gas-phase dissociative electron attachment e⁻ + Mn(EtCp)2 → Mn(EtCp) + EtCp⁻ | PBE0-D3(BJ)//ωB97X-D3(BJ) (remark: not checked against measurements; a ground state's spin is unsure) | thermochemical threshold Eth(0 K) 0.94 eV
electron-impact cleavage of gaseous [NbCl5]2 into the monomer cation NbCl5⁺, a neutral NbCl5 monomer and 2 outgoing electrons | PBE0-D3(BJ)//ωB97X-D3(BJ) (remark: not checked against measurements) | thermochemical threshold Eth(0 K) 10.61 eV
gas-phase dissociative ionization e⁻ + Ta(NtBu)(NMe2) → Ta(NtBu) + NMe2⁺ + 2 e⁻ | B2GP-PLYP-D3(BJ)//ωB97X-D3(BJ) (remark: not checked against measurements; a ground state's spin is unsure; the ion is taken intact, though it has a lower isomer) | thermochemical threshold Eth(0 K) 12.66 eV
the gas-phase ion-pair formation e⁻ + OsF → Os⁺ + F⁻ + e⁻ | PBE0-D3(BJ)//ωB97X-D3(BJ) (remark: not checked against measurements; includes a large, rough spin-orbit shift) | thermochemical threshold Eth(0 K) 9.40 eV
gas-phase dissociative ionization e⁻ + Pd(allyl)H → PdH⁺ + allyl + 2 e⁻ | PBE0-D3(BJ)//ωB97X-D3(BJ) (remark: not checked against measurements) | thermochemical threshold Eth(0 K) 10.78 eV
the gas-phase dissociative ionization e⁻ + Sn(CH2tBu)Cl3 → SnCl3⁺ + CH2tBu + 2 e⁻ | r2SCAN-D4//ωB97X-D3(BJ) (remark: not checked against measurements) | thermochemical threshold Eth(0 K) 11.35 eV
gas-phase electron-impact dissociative ionization e + SiCl2(OSiH3) → SiCl2⁺ + SiH3O + 2e | ωB97M-V//ωB97X-D3(BJ) (remark: not checked against measurements) | thermochemical threshold Eth(0 K) 13.23 eV
loss of F⁻ from IrF5 on gas-phase electron attachment to leave neutral IrF4 | PBE0-D3(BJ)//ωB97X-D3(BJ) (remark: not checked against measurements; includes a large, rough spin-orbit shift) | thermochemical threshold Eth(0 K) -1.29 eV
gas-phase dissociative ionization e⁻ + 1,3-C4F6 → CF2CFCFCF + F⁺ + 2 e⁻, parent molecule: hexafluoro-1,3-butadiene | ωB97M-V//ωB97X-D3(BJ) | thermochemical threshold Eth(0 K) 22.99 eV
dissociative ionization of gaseous NbO(NH2)3 into Nb(NH2)3 + O⁺ + 2 e⁻ by electron impact | r2SCAN-D4//ωB97X-D3(BJ) (remark: not checked against measurements; a structure keeps a stray imaginary mode) | thermochemical threshold Eth(0 K) 21.73 eV
loss of O⁻ from VO(OH)3 on gas-phase electron attachment to leave neutral V(OH)3 | PBE0-D3(BJ)//ωB97X-D3(BJ) (remark: not checked against measurements) | thermochemical threshold Eth(0 K) 4.44 eV
dissociative electron attachment to gas-phase BCl yielding Cl⁻ and B | PBE0-D3(BJ)//ωB97X-D3(BJ) (remark: not checked against measurements) | thermochemical threshold Eth(0 K) 1.73 eV
the gas-phase dissociative ionization e⁻ + AlMe2(SiCl3) → AlMe(SiCl3) + CH3⁺ + 2 e⁻ | ωB97M-V//ωB97X-D3(BJ) (remark: not checked against measurements) | thermochemical threshold Eth(0 K) 13.29 eV
the gas-phase ion-pair formation e⁻ + NClBr2 → NBr2⁺ + Cl⁻ + e⁻ | r2SCAN-D4//ωB97X-D3(BJ) (remark: not checked against measurements) | thermochemical threshold Eth(0 K) 7.43 eV
dissociative electron attachment to gas-phase Zr(NH2)2 forming NH2⁻ and Zr(NH2) | B2GP-PLYP-D3(BJ)//ωB97X-D3(BJ) (remark: not checked against measurements; a ground state's spin is unsure; spin-contaminated) | thermochemical threshold Eth(0 K) 3.62 eV
the gas-phase dissociative ionization e⁻ + CrBr2 → CrBr⁺ + Br + 2 e⁻ | B2GP-PLYP-D3(BJ)//ωB97X-D3(BJ) (remark: not checked against measurements) | thermochemical threshold Eth(0 K) 11.34 eV